Calculations on the etch step (*Si)Si(OH)3 + H2O2(g) → *Si(OH) + Si(OH)4(g) (H2O2 breaking the last Si-Si back bond; once the site has reacted with 2 H2O) on silicon (100)-(2×1) with a single hydrogen on each dimer atom (surface unit cell of 1.18 nm²) with transition-state theory on HSE06-D3(BJ)//r2SCAN+rVV10 (remark: r2SCAN+rVV10 missed its lab check on barriers; a lower path may exist) yield a log10 of the rate of crossing the barrier in s⁻¹ (from the gas at 1 Torr, per free site, 25 °C) of -10.2, a log10 of the rate of crossing the barrier in s⁻¹ (from the gas at 1 Torr, per free site, 250 °C) of -5.4, a log10 of the rate of crossing the barrier in s⁻¹ (from the gas at 1 Torr, per free site, 600 °C) of -2.7, a log10 of the rate constant of crossing the barrier in s⁻¹ (from the adsorbed state, 25 °C) of -5.6, a log10 of the rate constant of crossing the barrier in s⁻¹ (from the adsorbed state, 250 °C) of 1.8 and a log10 of the rate constant of crossing the barrier in s⁻¹ (from the adsorbed state, 600 °C) of 5.8.
Calculations on the reaction O-H* + VOCl3 → O-VOCl2* + HCl (first ligand exchange) on α-cristobalite SiO2(101) terminated by 4.9 non-geminal single silanol groups per nm² (surface cell area 1.63 nm²) with transition-state theory on RPBE//r2SCAN+rVV10 (remark: r2SCAN+rVV10 missed its lab check on barriers) yield a log10 of the rate of crossing the barrier in s⁻¹ (from the gas at 1 Torr, per free site, 100 °C) of -12.2, a log10 of the rate of crossing the barrier in s⁻¹ (from the gas at 1 Torr, per free site, 200 °C) of -9.6, a log10 of the rate of crossing the barrier in s⁻¹ (from the gas at 1 Torr, per free site, 300 °C) of -7.9 and a log10 of the rate of crossing the barrier in s⁻¹ (from the gas at 1 Torr, per free site, 400 °C) of -6.7.
Calculations on the reaction PH3(g) + Cl* → PH2* + HCl(g) (exchange with a surface group; the two bonds swap partners) at a surface Ge atom next to Ge on Si(001) surface with a 2×1 surface unit cell and Cl termination (surface cell area 2.36 nm²) with transition-state theory on ωB97M-V//r2SCAN+rVV10 (remark: not checked against measurements) yield a log10 of the rate of crossing the barrier in s⁻¹ (from the gas at 1 Torr, per free site, 400 °C) of -2.8, a log10 of the rate of crossing the barrier in s⁻¹ (from the gas at 1 Torr, per free site, 600 °C) of -1.6, a log10 of the rate of crossing the barrier in s⁻¹ (from the gas at 1 Torr, per free site, 800 °C) of -0.7 and a log10 of the rate of crossing the barrier in s⁻¹ (from the gas at 1 Torr, per free site, 1000 °C) of -0.1.
With transition-state theory on rev-vdW-DF2//r2SCAN+rVV10, we obtain for the etch step (*Ge)3GeF + HCl(g) → (*Ge)2GeClF + *GeH (HCl breaking the Ge-Ge back bond) on hydrogen-terminated germanium (111) with one Ge-H bond per top-layer atom (1.25 nm² supercell) (remark: r2SCAN+rVV10 missed its lab check on barriers) a log10 of the rate of crossing the barrier in s⁻¹ (from the gas at 1 Torr, per free site, 25 °C) of -20.1, a log10 of the rate of crossing the barrier in s⁻¹ (from the gas at 1 Torr, per free site, 250 °C) of -10.2, a log10 of the rate of crossing the barrier in s⁻¹ (from the gas at 1 Torr, per free site, 600 °C) of -4.8, a log10 of the rate constant of crossing the barrier in s⁻¹ (from the adsorbed state, 25 °C) of -15.3, a log10 of the rate constant of crossing the barrier in s⁻¹ (from the adsorbed state, 250 °C) of -3.5 and a log10 of the rate constant of crossing the barrier in s⁻¹ (from the adsorbed state, 600 °C) of 2.8.